| Compound | System | Method | Remark | Result |
|---|---|---|---|---|
| decomposition of surface-bound SiH4 to surface-bound SiH3 and H on Ru(0001) with 11.8 coadsorbed Si atoms per nm² | supercell area of 1.02 nm² | RPBE//rev-vdW-DF2 | the surface itself rearranges; the layer rearranges into a lower form than its reference; the layer has a lower arrangement that the search missed | reverse barrier height, Eb,rev, from products at infinite separation on the surface 1.68 eV |
| α-gallium nitride | substitutional chromium on the gallium site (Cr_Ga), 1 × 10^20 defects per cm^3, each with charge +1 and 2 unpaired electrons, no scattering by free carriers, mean over crystal directions | HSE06 (partly with r2SCAN force constants) + T-matrix and Boltzmann transport | the same calculation in r2SCAN missed its lab check on dopants that give free carriers; leaves out scattering by the defect's spin or reorientation; the change in the bonds probably reaches beyond the atoms calculated; from a small supercell, whose images affect the defect strongly | lattice thermal conductivity at 300 K with defect scattering from the mass difference only 214 W/m-K |
| reaction Al(CH3CH(CH2)CH3)(CH2CHCH2)* → Al(CH3CH(CH2)CH3)* + CH2CHCH2* on Al/Rh-terminated RhAl(110) | - | harmonic transition-state theory on rev-vdW-DF2 | this method missed its lab check on barriers | base-10 logarithm of the forward reaction rate constant in s⁻¹ at 200 °C 9.9; base-10 logarithm of the forward reaction rate constant in s⁻¹ at 300 °C 10.3; base-10 logarithm of the forward reaction rate constant in s⁻¹ at 400 °C 10.5; log10 kb (s⁻¹ per site, unit coverages) at 300 °C 6.9 |
| single Cu adatom on Ge-substituted W(110) (Ge in 1/4 of the top layer) | - | r2SCAN+rVV10 | this method missed its lab check on metal adatoms; the added element's arrangement is assumed | adsorption energy referenced to the isolated gas-phase atom (negative if bound) -3.626 eV |
| monoclinic (P21/c) Hf0.5Zr0.5O2 with Be on 3.12% of the cation sites and compensating vacancies on 1.56% of the O sites | clamped to the polar phase's (111) plane at -2% biaxial strain, in its own lowest orientation, one quasi-random Zr16Hf15BeO63 cell | r2SCAN+rVV10 | the monoclinic phase is strongly distorted | mean Bader charge on Be atoms 1.76 e; mean Bader charge on Hf atoms 2.72 e; mean Bader charge on Zr atoms 2.69 e; mean Bader charge on O atoms -1.36 e |
| Si dangling bond with mixed Ge/O/Si backbonding near the interface of a HfO2/SiO2 stack on Si0.5Ge0.5(001) pseudomorphic to Si | 0.4 Å into the Si0.5Ge0.5 from interface 4, the lower (001) face of Si0.5Ge0.5 against SiO2, total charge 0, reaction: Si• + H2 → Si-H + H | r²SCAN | one path at one site in one model; the released atom ends up bonded, not free; the same calculation in HSE06 missed its lab check | energy barrier from the initial state to the transition state 0.99 eV |
| ligand exchange [Mn(H2O)6]²⁺ + C2H6O7P2²⁻ ⇄ [Mn(C2H6O7P2)(H2O)4]⁰ + 2 H2O in aqueous medium | ligand, in any protonation state: 1-hydroxyethane-1,1-diphosphonate | r2SCAN-D4/SMD//B3LYP-D4 with 12 explicit outer waters | the same calculation in ωB97M-V/SMD missed its lab check; the method's mean absolute error on like measurements is 1.9 log units | common logarithm of the equilibrium binding constant at 25 °C 6.3 |
| [Pb(HO2)(OH)(H2O)2]⁰(aq) | distorted seesaw, singlet, ligand bound by 1 O, protonated at O; ligand, in any protonation state: peroxide | ωB97M-V/SMD//B3LYP-D4 with no outer waters | - | Wiberg bond index (WBI) for Pb–O(ligand) 0.46; WBI of the Pb–O(hydroxide) bond 0.51; minimum Pb–water Wiberg bond order 0.17; max. WBI(Pb–OH2) 0.19 |
| low-density SiO2 glass | one H2 molecule, at the minimum-energy site of one simulation cell, centre 3.11 Å from the closest atom of the guest-free glass, closest contact H···O = 2.77 Å | rev-vdW-DF2 on r2SCAN+rVV10 geometries | not checked against measurements; the glass is a bond-switching model | gas insertion energy E_ins (w.r.t. the free gas, negative for binding) -0.14 eV |
| dissociation of Ir(CO)4⁺ into Ir(CO)3 and CO⁺ in the gas phase | - | ωB97M-V//ωB97X-D3(BJ) | not checked against measurements | energy change on dissociation at 0 K 8.85 eV |
| hydroxylated (111) surface of bixbyite In2O3 with a bridging OH density of 3.4 nm⁻² | band of the rock of CH3 bonded to Si (the highest in wavenumber of 3 such; 3 modes per cell) at the reacting site after the step O-H* + SiMe3(NMe2) → O-SiMe3* + HNMe2, 1.8 nm² surface cell | r2SCAN+rVV10 | not checked against measurements; noisy force constants; the product may have lower forms | IR intensity per cell with the field normal to the surface 13 km/mol |
| gaseous AlMe3(NMe3)⁺ | doublet, cation of: trimethyl(trimethylamine)aluminium | ωB97X-D3(BJ) | - | minimum center–ligand bond length r(Al–C) 1.937 angstrom; largest Al–C separation between centre and ligand 2.352 angstrom; R_Al–N 1.989 angstrom; min ∠C-Al-C 97 degrees; largest C–Al–C bond angle 132 degrees; smallest C–Al–N valence angle 102 degrees |